| crystal | space group | system | method | remark | result |
|---|---|---|---|---|---|
| HP2-silicon disulfide | No. 14 | substitutional rhodium impurity at the silicon site (Rh_Si) (site 3 of 3), 1 in every 12 substituted | r2SCAN meta-GGA | - | total magnetic moment per cell 1 μB; largest on-site spin moment 0.461 μB |
| MgAl2O4 | I41/amd | Se substituting for Al, 1 in 8 | TASK | - | total magnetic moment per cell 0.995 μB; largest on-site spin moment 0.468 μB |
| TiCoPtAl | R3m | Sc substituting for Ti, 1 in 8 | GGA-PBEsol | doubtful: the moment doesn't fit the electron count, so bands are partly filled on this k-mesh | total magnetic moment per cell 0.663 μB; largest on-site spin moment 1.229 μB |
| Ba2ZnO3 | C2/c | Na substituting for Ba (site 2 of 2), 1 in 8 | GGA-PBEsol | doubtful | total magnetic moment per cell 0.105 μB; largest on-site spin moment 0.018 μB |
| ZnN6 | C2 | Si substituting for N (site 6 of 8), 1 in 48 | r²SCAN+D3(BJ)-ATM | - | total magnetic moment per cell 1 μB; largest on-site spin moment 0.260 μB |
| triclinic PbFe₂P₄O₁₄ | No. 2 | neutral lead-on-iron antisite defect (Pb_Fe) (site 2 of 2), periodic cell with 42 atoms | r2SCAN meta-GGA | not the ground state | total magnetic moment per cell 16 μB; largest on-site spin moment 4.113 μB |
| orthorhombic RbHg₂InTe₄ | No. 23 | neutral mercury-on-indium antisite defect (Hg_In), periodic cell with 32 atoms | TASK | doubtful | total magnetic moment per cell 1 μB |
| monoclinic CuZrBr₆ | No. 5 | neutral bromine-site vacancy (V_Br) (next to 1 Cu), periodic cell with 32 atoms | r²SCAN+D3(BJ) | - | total magnetic moment per cell 3 μB; largest on-site spin moment 0.481 μB |
| trigonal Ga₅AlN₅As | No. 156 | neutral gallium-site vacancy (V_Ga) (site 2 of 5), periodic cell with 48 atoms | TPSSh | doubtful | total magnetic moment per cell 0.500 μB; largest on-site spin moment 0.132 μB |
| delafossite copper gallium oxide | - | substitutional molybdenum impurity at the gallium site (Mo_Ga), doped with 25% molybdenum | GGA-PBEsol | - | total magnetic moment per cell 3 μB |
| trigonal InGaAlAs₃ | No. 156 | neutral arsenic-site vacancy (V_As) (next to 3 Al and 1 In), periodic cell with 24 atoms | DFT-LDA | doubtful: the moment doesn't fit the electron count, so bands are partly filled on this k-mesh | total magnetic moment per cell 0.554 μB; largest on-site spin moment 0.100 μB |
| Ru2NiCu | P4/mmm | Fe substituting for Cu, 1 in 9 | GGA-PBEsol | doubtful | total magnetic moment per cell 1.708 μB |
| tetragonal Sr₂CuCrO₃S | No. 129 | substitutional nickel impurity at the copper site (Ni_Cu), doped with 12.5% nickel | r²SCAN+rVV10 | - | total magnetic moment per cell 24.99 μB; largest on-site spin moment 2.433 μB |
| monoclinic Ni₂V₂O₇ (nickel pyrovanadate) | No. 5 | - | r2SCAN meta-GGA | - | total magnetic moment per cell 12 μB; largest on-site spin moment 1.665 μB |
| trirutile MgBi₂O₆ | - | substitutional lithium impurity at the bismuth site (Li_Bi), 1 in every 8 substituted | r²SCAN+rVV10 | - | total magnetic moment per cell 4.001 μB; largest on-site spin moment 0.759 μB |
| monoclinic In₆GaAlN₈ | No. 6 | neutral nitrogen-site vacancy (V_N) (site 8 of 8), periodic cell with 32 atoms | vdW-DF2 | doubtful | total magnetic moment per cell 0.006 μB; largest on-site spin moment 0.001 μB |
| SrNb2V2O11 | Cm | Hf substituting for V (site 1 of 2), 1 in 4 | r²SCAN+D3(BJ) | - | total magnetic moment per cell 1 μB; largest on-site spin moment 0.770 μB |
| ZrS3 | P21/m | Cu substituting for S (site 1 of 3), 1 in 24 | optB88-vdW | doubtful | total magnetic moment per cell 0.111 μB; largest on-site spin moment 0.009 μB |
| tetragonal WO₃ (tungsten trioxide) | No. 113 | substitutional gold impurity at the tungsten site (Au_W), doped with 12.5% gold | GGA-PBEsol | doubtful: the moment doesn't fit the electron count, so bands are partly filled on this k-mesh | total magnetic moment per cell 0.777 μB; largest on-site spin moment 0.068 μB |
| hexagonal NaBeAs | No. 194 | substitutional lead impurity at the sodium site (Pb_Na), 1 in every 8 substituted | r2SCAN meta-GGA | doubtful | total magnetic moment per cell 0.375 μB; largest on-site spin moment 0.048 μB |
| monoclinic MgCd₃Te₄ | No. 6 | neutral cadmium-site vacancy (V_Cd) (site 1 of 3), periodic cell with 32 atoms | r²SCAN+rVV10 | doubtful: the moment doesn't fit the electron count, so bands are partly filled on this k-mesh | total magnetic moment per cell 1.25 μB; largest on-site spin moment 0.173 μB |
| monoclinic Mg₂Ac₄Ni₂O₁₁N | No. 6 | far configuration | r2SCAN meta-GGA | - | total magnetic moment per cell 2 μB; largest on-site spin moment 0.630 μB |
| trigonal TiMo₂Se₂Te₄ | No. 156 | neutral molybdenum-site vacancy (V_Mo) (site 2 of 2), periodic cell with 36 atoms | B1WC | doubtful | total magnetic moment per cell 0.000 μB |
| Ag2Cr3TaS8 | R-3m | neutral Ag-on-S antisite (next to 1 Ag, 2 Cr and 1 Ta), 28-atom cell | HISS | - | total magnetic moment per cell 17 μB; largest on-site spin moment 3.008 μB |
| ZrTi2SnS8 | P3m1 | neutral Sn-on-S antisite (site 1 of 8), 36-atom cell | r²SCAN+D3(BJ) | - | total magnetic moment per cell 3.974 μB; largest on-site spin moment 0.580 μB |
| HgTeSe2 | - | Sb substituting for Se in a sheet, 1 in 24 | HLE17 | - | total magnetic moment per cell 1 μB; largest on-site spin moment 0.102 μB |
| hexagonal CuCNS | No. 186 | substitutional chromium impurity at the copper site (Cr_Cu), 1 in every 8 substituted | r2SCAN meta-GGA | - | total magnetic moment per cell 5.003 μB; largest on-site spin moment 4.080 μB |
| rhombohedral Cd₃Zn₂S₅ | No. 160 | substitutional phosphorus impurity at the sulfur site (P_S) (site 5 of 5), doped with 5% phosphorus | DD-PBE0 | doubtful | total magnetic moment per cell 0.000 μB; largest on-site spin moment 0.000 μB |
| tetragonal SrTiO3 | I4/mcm | Mn substituting for Ti, 1 in 8 | r2SCAN meta-GGA | - | total magnetic moment per cell 3 μB; largest on-site spin moment 2.579 μB |
| rhombohedral Ba₂CuO₂F | No. 166 | substitutional nickel impurity at the copper site (Ni_Cu), 1 in every 7 substituted | r2SCAN meta-GGA | - | total magnetic moment per cell 1 μB; largest on-site spin moment 0.832 μB |
| orthorhombic SnSiGe₂ | No. 26 | substitutional niobium impurity at the tin site (Nb_Sn) (site 2 of 2), 1 in every 8 substituted | BEEF-vdW | - | total magnetic moment per cell 1 μB; largest on-site spin moment 0.723 μB |
| rhombohedral MgY₂HfO₆ | No. 146 | neutral magnesium-on-hafnium antisite defect (Mg_Hf), periodic cell with 40 atoms | r2SCAN meta-GGA | - | total magnetic moment per cell 2 μB; largest on-site spin moment 0.245 μB |